DFT results

Q: What does MACE-MPA-0+D3(BJ) (machine-learned potential) give for a free-standing 2D crystal of Sn3SSe5 in Cm (4 layers)?
A: The cleavage energy Ecl is 0.39 J/m^2.

Q: What does PBEsol give for the (001) surface of TiCoSi in Pnma (10.2 Å film)?
A: The surface energy is 3.01 J/m^2.

Q: What does LAK give for a Mg2AsI(11-20) slab in R3m (6.6 Å film) (remark: doubtful: the cell's symmetry or starting geometry may have kept it from a lower structure)?
A: The valence band maximum below the vacuum level is 5.09 eV.

Task: estimate the PBEsol result for a neutral Hg vacancy in HgZnS2 in P3m1 (36-atom cell).
Answer: mean outward NN displacement Δr around the defect -0.248 Å and displacement d_max of the most displaced host atom 0.331 Å

Q: What does PBE+D3 give for an AgLaO2(11-20) slab in R-3m (3.8 Å film) (remark: doubtful: it includes the strain energy of another functional's geometry)?
A: The surface energy is 0.88 J/m^2.

Task: estimate the r2SCAN result for a neutral Nb-on-Ti antisite (site 4 of 4) in AlNbTi2C2 in P3m1 (48-atom cell) (remark: doubtful: the average over energy may be far from the value at the Fermi level itself, and can even change the other way).
Answer: DOS near EF (about ±0.4 eV) 0.322 states/eV per atom

Q: What does MACE-MPA-0 (machine-learned potential) give for S replacing N (site 4 of 4) in GeSi2N4 in R3m (1 in 16)?
A: The substitutional energy is 3.69 eV.

Task: estimate the PET-OMAD-S (machine-learned potential) result for Se replacing Te (next to 2 Mo and 1 Re) in ReMoS2Te2 in Imm2 (1 in 8).
Answer: substitutional energy -0.19 eV